Calculated properties

| crystal | space group | case | theory | result |
|---|---|---|---|---|
| In2GaBAs4 | Pm, No. 6 | - | SevenNet-0 (machine-learned potential) | bulk modulus B0 54 GPa |
| Ba2ZrSnO6 | P4/mmm, No. 123 | +1.2% biaxial strain in the (110) plane | DFT-PBEsol | a 5.873 Å; unit-cell edge length c 4.223 Å; density ρ 6.621 g/cc; mean NN distance 2.248 Å; shortest center-to-vertex distance in the Zr coordination polyhedron 2.067 Å; distance from Zr to its farthest first-shell neighbor 2.111 Å |